Computed values

Within LAK on r2SCAN geometries, an O atom (bonded to 2 In and 2 Zn; 3.18 Å from the defect) at an O vacancy (charge 0; the missing O was bonded to 1 In, 1 Ga and 2 Zn; nearest metals Ga at 1.7 Å, Zn at 1.9 Å, Zn at 2.0 Å, In at 2.9 Å and Ga at 3.2 Å) in amorphous multicomponent oxide with In, Ga and Zn cations in a mole ratio of 4:2:3 (remark: such values missed their lab check; a learned potential made the glass) is found to have a nuclear quadrupole coupling constant C_Q of ¹⁷O of 2.39 MHz.